Computed values

Calculations on CdZn2S3 (space group R3) (+2% biaxial strain in the (0001) plane) with Stillinger-Weber (force field) yield a ΔE vs. the undeformed cell of 8.034 meV atom⁻¹ and a mean in-plane stress (negative in compression) of 2.912 GPa.